Computed values

| formula | case | functional | remark | result |
|---|---|---|---|---|
| the reaction CCCHCHCHCO* → CHCHCHCC* + CO* on Ir(100) | - | RPBE//rev-vdW-DF2 | not checked against measurements | energy change of the surface reaction, each species adsorbed on its own -1.36 eV |
| the reaction SiCl2SiCl3* → SiCl3* + SiCl2* on Si-terminated Mo5Si3(110) | - | RPBE//rev-vdW-DF2 | not checked against measurements | energy change of the surface reaction, each species adsorbed on its own -0.84 eV |
| CH3Br(ads) → CH3(ads) + Br(ads) on HfSi(210) (Si termination, b < c < a setting) | - | rev-vdW-DF2 | not checked against measurements | energy change of the surface reaction, each species adsorbed on its own -1.23 eV |
| the reaction SiH4* → SiH3* + H* on Si-terminated CoSi2(111) precovered with 2.7 (Cp) per nm² | 1.49 nm² cell | rev-vdW-DF2 | not checked against measurements; the search may have missed a lower arrangement of the layer | energy change of the surface reaction, each species adsorbed on its own -0.68 eV |
| conversion of adsorbed HCOOH to adsorbed COOH plus adsorbed hydrogen on Ru(0001) covered beforehand by 1.3 hfac per nm² | 1.59 nm² cell, hfac: hexafluoroacetylacetonate | RPBE//rev-vdW-DF2 | not checked against measurements; an adsorbed state may be short-lived | energy change of the surface reaction, each species adsorbed on its own -0.34 eV |
| the reaction Al(C2H5)2F* → Al(C2H5)F* + C2H5* on Al-terminated Ni2Al3(10-11) | - | optB88-vdW//rev-vdW-DF2 | this method puts whole depositions too far uphill | energy change of the surface reaction, each species adsorbed on its own -0.23 eV |
| amorphous Si3N4 with 4.3 NH2 and 4.3 NH per nm² | etch step (*N)3Si(OH) + H2O(g) → (*N)2Si(OH)2 + *NH (H2O breaking the Si-N back bond, with a neighbouring group of the surface as the proton's relay), at the Si that starts bonded to O at 1.65, N at 1.73, N at 1.78 and N at 1.79 Å, whose 1.73 Å bond breaks, 1.16 nm² cell | HSE06-D3(BJ)//r2SCAN+rVV10 | not checked against measurements; its edge-sharing tetrahedra may be unusually reactive; one patch of a glass that a learned potential made; one site of one small amorphous model; the surface is metastable, as it has a lower form | energy change on forming the product from the separated reactants -0.20 eV |
| cleavage of CH3CH2C* into CH3CHC* and H* on the Al/Cu-terminated (101) surface of θ-phase CuAl2 | - | r2SCAN+rVV10//rev-vdW-DF2 | not checked against measurements | energy change of the surface reaction, each species adsorbed on its own -0.03 eV |